Calculated properties

| Formula | Symmetry | Case | Functional | Remark | Result |
|---|---|---|---|---|---|
| CsSiTe3 | Cc | Bi_Si defect (site 1 of 2), 1 in every 8 substituted | r²SCAN | - | unit-cell parameter a 8.616 Å; cell parameter along the b axis 14.20 Å; lattice constant c 13.79 Å; mean dopant-site bond length (CN = 4) 2.940 Å; per-atom volume change ΔV/V0 1.891 % |
| (0 1 0)-oriented Ti6Ir5 surface | Cmmm | slab thickness = 19.0 Å | r²SCAN | - | mean nearest-neighbour distance 2.594 Å; film thickness (nucleus to nucleus) 17.22 Å; smallest interatomic separation 2.449 Å |
| SiAs2 (silicon diarsenide) | - | 2D sheet | vdW-DF3-opt1 | - | VBM depth below vacuum 5.50 eV |
| Y5RuCu4 | - | (110) film, about 7 Å thick | HSE06 | - | density of electronic states g(E) within roughly 0.2 eV on either side of the Fermi level 0.609 states/eV per atom |
| FeSi-type RuSi | P213 | Pt substituting for Ru, 1 in 16 | AM05 | doubtful | net magnetic moment of the simulation cell (spin only) 0.330 μ_B; highest spin moment of any atom 0.033 μ_B |
| CsCoF3 | P63/mmc | - | GGA-PBEsol | - | magnetic moment 0.60 μB/atom |
| (10-10)-oriented Mg2Tl surface | P-62m | slab thickness = 14.1 Å | HSE06 | doubtful | electron work function 3.86 eV |
| Ba2CuTeO6 | I4/mmm | - | r²SCAN | - | density of electronic states g(E) within roughly 0.4 eV on either side of the Fermi level 0.079 states/eV per atom; spin polarisation of the electronic states near the Fermi level -87.15 %; highest spin moment of any atom 0.681 μ_B |
| Sn6SiO8 | I-4m2, tetragonal | rhenium atom occupying a tin lattice site, on 1 of 12 sublattice sites | HSE06 | doubtful | calculated width of the largest electronic gap close to EF 0.752 eV |
| Co2Ni2Cu3 | C2/m | - | r²SCAN | - | atomic volume 11.0 A^3/atom |
| ordered Ti2Ru3BiSb0.5As0.5 | Cm | - | GGA-PBEsol | - | mixing energy relative to Ti2Ru3BiSb and Ti2Ru3BiAs in the R3m structure 3.763 meV per atom |
| Sc3VO6 | R-3 | - | GGA-PBEsol | - | density of electronic states g(E) within roughly 0.4 eV on either side of the Fermi level 0.380 states/eV per atom; spin polarisation of the electronic states near the Fermi level 99.98 %; GH 72.86 GPa; Hill Young's modulus EH 193.6 GPa; elastic tensor component C11 303.2 GPa; elastic tensor component C12 129.4 GPa |
| GaBAsSb | Pmm2 | neutral Sb_Ga defect, simulation box of 32 atoms | vdW-DF-C09 | - | density of electronic states g(E) within roughly 0.4 eV on either side of the Fermi level 0.164 states/eV per atom |
| TaMnGa2 | P4/mmm | neutral Mn-on-Ga antisite, 32-atom cell | r²SCAN | - | mean outward displacement of first-shell atoms from the defect site -0.029 Å; max. displacement of host atoms 0.095 Å |
| Sr8Te3SeH8 | C2/m | - | HSE06 | - | mixing energy relative to Sr2TeH2 and Sr2SeH2 in the I4/mmm structure 6.039 meV per atom |
| K3TcC4N4O2 | P-1 | neutral Vac_K defect (4-fold site), pure-element reservoirs, 28-atom supercell | r2SCAN+D3(BJ) | - | ΔEf 5.15 eV |